Computed values

- initially bare bixbyite In2O3(111), after adsorbing 6.8 HCl per nm², reaction HCl(g) → HCl(surface, split or whole), 1.78 nm² cell: RPBE//r2SCAN+rVV10 (remark: not checked against measurements; a rebuilt layer, which a real surface needn't reach) average reaction energy from zero to this coverage -0.97 eV, average ΔE of reaction over the coverage range from 5.1 per nm² to the present coverage -1.01 eV
- transition state 2 of the Si(NH₂)₃-NH₂ + OH⁻ reaction in water (Si-N cleavage, silicon nitride cluster model), 3 further explicit waters, etchant at 1 mol/L, associative path; at this point: H transfer: B3LYP-D4/C-PCM Si-N bond distance (bond to the leaving group) 1.924 Å, modulus of the imaginary frequency ω_i 957 cm-1
- zinc monoxide, Rh incorporated on the Zn sublattice, net spin 1 μB at charge +2 and 2 μB at charge +1: HSE06 (remark: such barriers missed their lab check, and real ones can be far lower) classical electron capture barrier at charge +2 from the configuration coordinate diagram 0.13 eV, non-radiative electron-capture barrier by Marcus theory, starting from charge state +2 0.16 eV, classical thermal barrier for hole capture from the 1D configuration-coordinate model, starting charge state +1 0.01 eV, E_b (Marcus), hole capture, q = +1 0.01 eV
- Co(PF₃)₄(ads) → Co(PF₃)₃(ads) + PF₃(ads) on CoSi₂(111) with Si termination: harmonic transition-state theory on r2SCAN+rVV10//rev-vdW-DF2 (remark: the same calculation in rev-vdW-DF2 missed its lab check on barriers; the saddle is mainly another motion than the bond's breaking) 300 °C reverse rate constant per site at unit coverages, log10(k/s⁻¹) -8.4